First-principles data

crystal & space group & case & theory & remark & result \\
\hline
orthorhombic CdHg4SeTe4 & Imm2 & -3% biaxial strain in the (001) plane & DFT (r2SCAN) & - & energy relative to the unstrained cell 7.763 meV/atom; mean in-plane stress, positive in tension -1.245 GPa \\
scheelite-type NaO4I & - & +0.5% biaxial strain in the (001) plane & DFT (LDA) & - & energy relative to the unstrained cell 0.196 meV/atom; mean in-plane stress, positive in tension 0.464 GPa \\
CdSn5O6 & - & sheet, -1.6% biaxial strain in its plane & DFT (PBEsol) & - & energy relative to the unstrained cell 3.885 meV/atom; mean in-plane stress, positive in tension -0.914 N/m \\
In4Al3NAs6 & R3m & +1.5% biaxial strain in the (0001) plane & GAM & - & energy relative to the unstrained cell 3.956 meV/atom; mean in-plane stress, positive in tension 1.663 GPa \\
trigonal In2AlN2As & P3m1 & -2% biaxial strain in the (0001) plane & PET-OMat-S (machine-learned potential) & - & energy relative to the unstrained cell 5.860 meV/atom; mean in-plane stress, positive in tension -2.607 GPa \\
tetragonal CoSn2 (cobalt distannide) & I4/mcm & -2.25% uniaxial strain along [001] & MACE-MPA-0 (machine-learned potential) & - & energy relative to the unstrained cell 4.401 meV/atom; uniaxial stress, positive in tension -3.414 GPa \\
monoclinic Ti5Mg2 & C2/m & +2.25% uniaxial strain along [010], other dimensions held & EAM (force field) & - & energy relative to the unstrained cell 3.814 meV/atom; uniaxial stress, positive in tension 2.806 GPa \\
hexagonal InGaS3 & P6_1 & -1.5% uniaxial strain along [0001] & PET-OMat-S (machine-learned potential) & - & energy relative to the unstrained cell 0.755 meV/atom; uniaxial stress, positive in tension -0.661 GPa \\
tetragonal MgInSnSb & P4mm & +1.5% uniaxial strain along [001], other dimensions held & PET-MAD-S 1.6 (machine-learned potential) & - & energy relative to the unstrained cell 0.686 meV/atom; uniaxial stress, positive in tension 0.604 GPa \\
Sc3AlN4 & P2/m & +1.5% biaxial strain in the (100) plane, other dimensions held & DFT (PBEsol) & - & energy relative to the unstrained cell 7.429 meV/atom; mean in-plane stress, positive in tension 7.554 GPa \\
triclinic InGaAl10N10As2 & P1 & +2% uniaxial strain along [100] & MACE-MPA-0 (machine-learned potential) & - & energy relative to the unstrained cell 2.602 meV/atom; uniaxial stress, positive in tension 3.311 GPa \\
monoclinic Mo2Cr3C2 & C2/m & -1.2% uniaxial strain along [100] & SevenNet-l3i5 (machine-learned potential) & - & energy relative to the unstrained cell 1.227 meV/atom; uniaxial stress, positive in tension -3.148 GPa \\
monoclinic YAgSe2 & C2/m & +1.5% biaxial strain in the (100) plane & PET-MAD-S 1.6 (machine-learned potential) & - & energy relative to the unstrained cell 3.010 meV/atom; mean in-plane stress, positive in tension 1.196 GPa \\
tetragonal Cu4Zn5 & I4/mmm & +1% biaxial strain in the (001) plane & PET-MAD-S 1.6 (machine-learned potential) & doubtful: it relaxed to a cell whose proportions differ from the given one's by over 8% & energy relative to the unstrained cell 0.504 meV/atom; mean in-plane stress, positive in tension 0.551 GPa \\
MoNbAs3 & C2/m & -0.8% biaxial strain in the (100) plane & PET-OMAD-S (machine-learned potential) & - & energy relative to the unstrained cell 1.331 meV/atom; mean in-plane stress, positive in tension -1.642 GPa \\
rhombohedral KNbO3 & R3m & -2% biaxial strain in the (10-10) plane & PET-OMat-S (machine-learned potential) & - & energy relative to the unstrained cell 4.157 meV/atom; mean in-plane stress, positive in tension -3.439 GPa \\
orthorhombic PdSn4 & Ccce & +2% uniaxial strain along [100] & vdW-DF-C09 & - & energy relative to the unstrained cell 2.788 meV/atom; uniaxial stress, positive in tension 1.361 GPa \\
trigonal Zr3SSe3Te2 & P3m1 & +2.4% biaxial strain in the (0001) plane & r2SCAN+D3(BJ) & - & energy relative to the unstrained cell 9.909 meV/atom; mean in-plane stress, positive in tension 2.428 GPa \\
rhombohedral CoSnO3 (cobalt metastannate) & R-3 & -1% uniaxial strain along [0001] & rigid-ion Morse (force field) & - & energy relative to the unstrained cell 0.702 meV/atom; uniaxial stress, positive in tension -1.910 GPa \\
TiTaIrNi5 & Pmm2 & -0.5% biaxial strain in the (010) plane & DFT (PBEsol) & - & energy relative to the unstrained cell 0.745 meV/atom; mean in-plane stress, positive in tension -2.000 GPa \\
OsTlBr6 & R-3m & +0.75% uniaxial strain along [11-20] & SevenNet-0 (machine-learned potential) & - & energy relative to the unstrained cell 0.023 meV/atom; uniaxial stress, positive in tension 0.028 GPa \\
orthorhombic CaCuO2 & Cmmm & +3% biaxial strain in the (010) plane, other dimensions held & MACE-MPA-0 (machine-learned potential) & - & energy relative to the unstrained cell 18.27 meV/atom; mean in-plane stress, positive in tension 7.475 GPa \\
BaPdS2 & Cmcm & -3% biaxial strain in the (001) plane & DFT (r2SCAN) & - & energy relative to the unstrained cell 17.30 meV/atom; mean in-plane stress, positive in tension -3.687 GPa \\
rhombohedral GeI3 & R-3 & +3% biaxial strain in the (10-10) plane & PET-OMAD-S+D3(BJ) (machine-learned potential) & - & energy relative to the unstrained cell 4.906 meV/atom; mean in-plane stress, positive in tension 0.660 GPa \\